Simulation summary

Within DFT (PBE), Rb₄IrAuC₄(112̄0) surface in P3̄m1, no. 164 (11.0 Å film) is found to have a mean nearest-neighbour distance of 2.114 Å, a slab thickness d between the centres of the outermost atoms of 8.553 Å and a min. internuclear distance of 1.277 Å. InAlPAs(112̄0) surface in R3m, no. 160 (4.1 Å film) was studied in DFT (PBEsol), where its mean nearest-neighbour distance equals 2.386 Å, its slab thickness d between the centres of the outermost atoms equals 2.554 Å and its min. internuclear distance equals 2.330 Å. Within DFT (PBE), SnGeO₄(100) surface in Pmn2₁, no. 31 (9.3 Å film) is found to have a mean nearest-neighbour distance of 1.904 Å, a slab thickness d between the centres of the outermost atoms of 8.344 Å and a min. internuclear distance of 1.779 Å. Within r2SCAN meta-GGA, the (100) surface plane of anhydrite (CaSO₄) (3.5 Å film) is found to have a mean nearest-neighbour distance of 1.626 Å, a slab thickness d between the centres of the outermost atoms of 2.375 Å and a min. internuclear distance of 1.470 Å. Within DFT (PBEsol), PtNi₂(110) surface in I4/mmm, no. 139 (3.7 Å film) is found to have a mean nearest-neighbour distance of 2.386 Å, a slab thickness d between the centres of the outermost atoms of 1.902 Å and a min. internuclear distance of 2.325 Å. Within DFT (PBEsol), WMo₂(001) surface in Cmcm, no. 63 (8.9 Å film) is found to have a mean nearest-neighbour distance of 2.653 Å, a slab thickness d between the centres of the outermost atoms of 6.526 Å and a min. internuclear distance of 2.650 Å. GaP(0001) surface in R3̄m, no. 166 (6.4 Å film) was studied in DFT (PBE), where its mean nearest-neighbour distance equals 2.277 Å, its slab thickness d between the centres of the outermost atoms equals 5.963 Å and its min. internuclear distance equals 2.277 Å. Within DFT (PBEsol), PdSeS(100) surface in Pca2₁, no. 29 (11.6 Å film) is found to have a mean nearest-neighbour distance of 2.272 Å, a slab thickness d between the centres of the outermost atoms of 10.30 Å and a min. internuclear distance of 2.225 Å. A (100) thin film of IrCoGeSi (about 14 Å thick (on the ordered crystal's own axes), with Ti for the outermost Ge) was studied in DFT (PBE), where its mean nearest-neighbour distance equals 2.370 Å, its distance between the outermost atomic planes equals 12.62 Å and its distance from a substituted site to the nearest host atom in the film equals 2.367 Å. Within DFT (PBEsol), CdHgSe₂(112̄0) surface in P3m1, no. 156 (6.5 Å film) is found to have a mean nearest-neighbour distance of 2.593 Å, a slab thickness d between the centres of the outermost atoms of 4.673 Å and a min. internuclear distance of 2.561 Å. Si₃C₂Ge(100) surface in I4̄m2, no. 119 (6.6 Å film) was studied in DFT (PBE), where its mean nearest-neighbour distance equals 1.945 Å, its slab thickness d between the centres of the outermost atoms equals 5.722 Å and its min. internuclear distance equals 1.826 Å. TlAlPAs(010) surface in Pm, no. 6 (6.2 Å film) was studied in DFT (PBE), where its mean nearest-neighbour distance equals 2.459 Å, its slab thickness d between the centres of the outermost atoms equals 4.691 Å and its min. internuclear distance equals 2.336 Å. Within r2SCAN meta-GGA, Cd₂SeTe(112̄0) surface in P3m1, no. 156 (8.9 Å film) is found to have a mean nearest-neighbour distance of 2.661 Å, a slab thickness d between the centres of the outermost atoms of 7.522 Å and a min. internuclear distance of 2.585 Å. The (010) surface of ZnGeN2 in P21/c (15.9 Å film) was studied in DFT (PBEsol), where its mean nearest-neighbour distance equals 1.873 Å, its slab thickness d between the centres of the outermost atoms equals 14.47 Å and its min. internuclear distance equals 1.745 Å. Within PBE+D3(BJ), a 2D sheet of MoReS₄ in C2/m, no. 12 (2 layers) is found to have a mean nearest-neighbour distance of 2.387 Å, a distance between the outermost atomic planes of 9.320 Å and a mean spacing of neighbouring layers of 6.033 Å. ZrNiSi₂(100) surface in Pmn2₁, no. 31 (7.7 Å film) was studied in DFT (PBE), where its mean nearest-neighbour distance equals 2.433 Å, its slab thickness d between the centres of the outermost atoms equals 6.078 Å and its min. internuclear distance equals 2.305 Å.